## ZrO₂ with the monoclinic P21/c structure and dual cation substitution by Y (6.25%) and Nb (6.25%), cell and ions relaxed to zero stress, single Zr₂₈Y₂Nb₂O₆₄ SQS cell
DFT-HSE06 results
remark: not checked against measurements
mean optical permittivity: 4.54

## tetragonal polymorph (P42/nmc) of ZrO₂ alloyed with cerium on 12.5% of the metal sites with the solute atoms clustered next to one another, fully relaxed Zr₂₈Ce₄O₆₄ supercell
DFT-PBEsol results
remark: not checked against measurements
mean optical permittivity: 5.89

## polar orthorhombic (Pca21) ZrO₂ with Sc on 3.12% of the cation sites and Ta on 3.12% of the cation sites, cell and ions relaxed to zero stress, single Zr₃₀ScTaO₆₄ SQS cell
DFT-HSE06 results
remark: not checked against measurements
mean optical permittivity: 4.69

## polar orthorhombic (Pca21) ZrO2 with In on 12.5% of the cation sites and Ta on 12.5% of the cation sites, stress-free, one quasi-random Zr24In4Ta4O64 cell
DFT-r2SCAN results
remark: not checked against measurements
mean optical permittivity: 5.04

## tetragonal P42/nmc Hf₀.₅Zr₀.₅O₂ with Gd and Nb substituting 12.5% and 12.5% of the cations, respectively, cell and ions relaxed to zero stress, single Hf₁₂Zr₁₂Gd₄Nb₄O₆₄ SQS cell
DFT-PBEsol results
remark: not checked against measurements
mean optical permittivity: 5.43

## tetragonal (P42/nmc) HfO2 with Ga on 12.5% of the cation sites and Nb on 12.5% of the cation sites, stress-free, one quasi-random Hf24Ga4Nb4O64 cell
DFT-r2SCAN results
remark: not checked against measurements; the tetragonal cell is distorted, and is tetragonal only on average; the cell is held, and may deform if free
mean optical permittivity: 4.78

## tetragonal P42/nmc Hf₀.₅Zr₀.₅O₂ with Gd and Ta substituting 3.12% and 3.12% of the cations, respectively, cell and ions relaxed to zero stress, single Hf₁₅Zr₁₅GdTaO₆₄ SQS cell
DFT-HSE06 results
remark: not checked against measurements; the cell is held, and may deform if free
mean optical permittivity: 4.59

## polar orthorhombic (Pca21) Hf₀.₅Zr₀.₅O₂ with La on 6.25% of the cation sites and Ta on 6.25% of the cation sites, cell and ions relaxed to zero stress, single Hf₁₄Zr₁₄La₂Ta₂O₆₄ SQS cell
DFT-r2SCAN results
remark: not checked against measurements
mean optical permittivity: 4.91

## polar orthorhombic (Pca21) HfO2 with La on 3.12% of the cation sites, Al on 3.12% of the cation sites and compensating vacancies on 1.56% of the O sites, stress-free, one quasi-random Hf30LaAlO63 cell
DFT-HSE06 results
remark: not checked against measurements
mean optical permittivity: 4.38

## P42/nmc tetragonal HfO₂, Ca on 3.12% of cation sites, compensating O vacancies on 1.56% of O sites, epitaxial constraint: polar phase (111), biaxial strain -1%, orientation of lowest energy for this phase, 1 SQS, Hf₃₁CaO₆₃
DFT-PBEsol results
remark: not checked against measurements; the tetragonal cell is distorted, and is tetragonal only on average
mean optical permittivity: 5.09

## Zn-doped polar orthorhombic Hf₀.₅Zr₀.₅O₂ (Pca2₁) with Zn on 3.12% of cation sites and charge-compensating vacancies on 1.56% of O sites, cell and ions relaxed to zero stress, single Zr₁₆Hf₁₅ZnO₆₃ SQS cell
DFT-PBEsol results
remark: not checked against measurements
mean optical permittivity: 5.29

## Hf₀.₅Zr₀.₅O₂ with the monoclinic P21/c structure and 9.38% cationic substitution by Ce, cell and ions relaxed to zero stress, single Zr₁₅Hf₁₄Ce₃O₆₄ SQS cell
r2SCAN+rVV10 results
remark: not checked against measurements
mean optical permittivity: 4.92

## polar orthorhombic (Pca21) Hf0.5Zr0.5O2 with Y on 3.12% of the cation sites and Ta on 3.12% of the cation sites, stress-free, one quasi-random Hf15Zr15YTaO64 cell
r2SCAN+rVV10 results
remark: not checked against measurements
mean optical permittivity: 4.90

## polar orthorhombic (Pca21) Hf0.5Zr0.5O2 with C on 3.12% of the cation sites, stress-free, one quasi-random Zr16Hf15CO64 cell
DFT-HSE06 results
remark: not checked against measurements
mean optical permittivity: 4.48

## O-deficient, Yb-doped monoclinic ZrO₂ (P21/c), 6.25% of cation sites holding Yb and 1.56% of O sites empty for charge neutrality, cell and ions relaxed to zero stress, single Zr₃₀Yb₂O₆₃ SQS cell
DFT-r2SCAN results
remark: not checked against measurements
mean optical permittivity: 4.77

## tetragonal ZrO₂ (P42/nmc) in which strontium takes 6.25% of the metal sites by successively filling neighboring metal planes normal to the polar phase's c axis and is compensated by vacancies at 3.12% of the oxygen positions, fully relaxed Zr₃₀Sr₂O₆₂ supercell
DFT-PBEsol results
remark: not checked against measurements; the tetragonal cell is distorted, and is tetragonal only on average
mean optical permittivity: 5.40

## polar orthorhombic (Pca21) ZrO₂ with Mg on 3.12% of the cation sites and Mo on 3.12% of the cation sites, cell and ions relaxed to zero stress, single Zr₃₀MgMoO₆₄ SQS cell
DFT-HSE06 results
remark: not checked against measurements
mean optical permittivity: 4.68

## P42/nmc ZrO₂ containing 6.25 cation% Ge and non-compensating O vacancies on 1.56% of the O sublattice, cell and ions relaxed to zero stress, single Zr₃₀Ge₂O₆₃ SQS cell
DFT-r2SCAN results
remark: not checked against measurements
mean optical permittivity: 5.08

## P42/nmc tetragonal ZrO₂, Zn on 6.25% of cation sites, compensating O vacancies on 3.12% of O sites, cell and ions relaxed to zero stress, single Zr₃₀Zn₂O₆₂ SQS cell
DFT-HSE06 results
remark: not checked against measurements
mean optical permittivity: 4.63

## Ce-doped polar orthorhombic ZrO₂ (Pca2₁) with Ce on 6.25% of cation sites, cell and ions relaxed to zero stress, single Zr₃₀Ce₂O₆₄ SQS cell
DFT-r2SCAN results
remark: not checked against measurements
mean optical permittivity: 5.16

## Hf₀.₅Zr₀.₅O₂ with the monoclinic P21/c structure and 37.5% cationic substitution by Ti, cell and ions relaxed to zero stress, single Ti₁₂Hf₁₀Zr₁₀O₆₄ SQS cell
DFT-PBEsol results
remark: not checked against measurements
mean optical permittivity: 5.92

## tetragonal (P42/nmc) ZrO2 with Al on 6.25% of the cation sites and compensating vacancies on 1.56% of the O sites, clamped to the polar phase's (001) plane at -2% biaxial strain, in its own lowest orientation, one quasi-random Zr30Al2O63 cell
DFT-PBEsol results
remark: not checked against measurements
mean optical permittivity: 5.45

## P42/nmc ZrO₂ containing 3.12 cation% Si and non-compensating O vacancies on 3.12% of the O sublattice, cell and ions relaxed to zero stress, single Zr₃₁SiO₆₂ SQS cell
DFT (LDA) results
remark: not checked against measurements
mean optical permittivity: 6.10

## O-deficient, Ag-doped monoclinic ZrO₂ (P21/c), 6.25% of cation sites holding Ag and 4.69% of O sites empty for charge neutrality, cell and ions relaxed to zero stress, single Zr₃₀Ag₂O₆₁ SQS cell
r2SCAN+rVV10 results
remark: not checked against measurements
mean optical permittivity: 4.86